{"formula": "KCuTe", "sg": "P63/mmc", "case": "(11-20) surface, 11.0 Å film", "xc": "HSE12s", "theoretical band gap [eV]": 2.3}
{"formula": "KHBr2(11-20) slab", "sg": "P63/mmc", "case": "slab thickness = 5.1 Å", "xc": "HSEsol", "theoretical band gap [eV]": 5.9}